## Pb5SSe4 [C2/m], +1% biaxial strain in the (001) plane
GFN1-xTB (tight binding) results
strain energy per atom: 2.148 meV per atom
average in-plane stress (tensile positive): 1.380 GPa

## MoNi₇ [P6̄m2], +0.5% biaxial strain in the (0001) plane
PET-OMat-S (machine-learned potential) results
strain energy per atom: 0.691 meV per atom
average in-plane stress (tensile positive): 1.934 GPa

## CrRuIrGa [R3m], +1% uniaxial strain along [1-100]
PET-OMat-S (machine-learned potential) results
strain energy per atom: 1.229 meV per atom
σ_uniaxial (tensile > 0): 2.871 GPa

## bcc Fe, +3% biaxial strain in the (110) plane, other dimensions held
EAM (force field) results
strain energy per atom: 26.29 meV per atom
average in-plane stress (tensile positive): 11.05 GPa

## Ta₂Co [I4/mcm], +1% biaxial strain in the (110) plane
EAM (force field) results
strain energy per atom: 2.418 meV per atom
average in-plane stress (tensile positive): 2.444 GPa

## ordered In₀.₂₅Ga₀.₇₅N [R3m], +3% shear strain between [0001] and [1-100]
PET-OMat-S+D3(BJ) (machine-learned potential) results
strain energy per atom: 2.678 meV per atom
shear stress: 2.273 GPa

## Co2CrGaO6 [R3], -0.8% biaxial strain in the (0001) plane
MACE-MPA-0 (machine-learned potential) results
strain energy per atom: 1.191 meV per atom
average in-plane stress (tensile positive): -2.510 GPa

## ordered W₀.₅Mo₀.₅S₀.₅SeTe₀.₅ [P3m1], +2% biaxial strain in the (0001) plane
BEEF-vdW results
strain energy per atom: 9.761 meV per atom
average in-plane stress (tensile positive): 3.475 GPa

## Sc2Pd2Pb [P4/mbm], +3% biaxial strain in the (110) plane, other dimensions held
PET-OMAD-S (machine-learned potential) results
strain energy per atom: 20.88 meV per atom
average in-plane stress (tensile positive): 5.443 GPa

## CdSnAsSb [Cc], +2% uniaxial strain along [001], other dimensions held
MACE-MPA-0 (machine-learned potential) results
strain energy per atom: 2.396 meV per atom
σ_uniaxial (tensile > 0): 1.165 GPa

## IrNiPd₄ [Amm2], +1.5% biaxial strain in the (001) plane, other dimensions held
MACE-MPA-0 (machine-learned potential) results
strain energy per atom: 7.482 meV per atom
average in-plane stress (tensile positive): 5.268 GPa

## chalcopyrite CuGaSe₂, +3.6% shear strain between [110] and [001]
r²SCAN results
strain energy per atom: 3.923 meV per atom
shear stress: 1.589 GPa

## Pb₃Sn₂SSe₄ [R3m], -1.5% biaxial strain in the (0001) plane
GAM results
strain energy per atom: 18.63 meV per atom
average in-plane stress (tensile positive): -1.086 GPa

## Si3C2Ge [Cm], +1.5% biaxial strain in the (001) plane, other dimensions held
SevenNet-l3i5 (machine-learned potential) results
strain energy per atom: 4.909 meV per atom
average in-plane stress (tensile positive): 3.730 GPa

## ordered Cs₀.₅Rb₀.₅H [P4/mmm], +1.2% biaxial strain in the (110) plane
PET-MAD-S 1.6 (machine-learned potential) results
strain energy per atom: 0.781 meV per atom
average in-plane stress (tensile positive): 0.396 GPa

## KMgBiI₆ [P312], +1.5% biaxial strain in the (0001) plane
r²SCAN+rVV10 results
strain energy per atom: 1.865 meV per atom
average in-plane stress (tensile positive): 0.478 GPa